{"formula": "monoclinic BiSb3Te6", "sg": "Cm", "xc": "PBE+D3(BJ)", "calculated gap between filled and empty levels [eV]": 0.021}
{"formula": "monoclinic Ge6SeTe5", "sg": "Cm", "case": "neutral vacancy on the tellurium sublattice (site 1 of 5), 36-atom simulation cell, with respect to the elemental phases", "xc": "MACE-MPA-0 (machine-learned potential)", "formation energy [eV]": 2.06}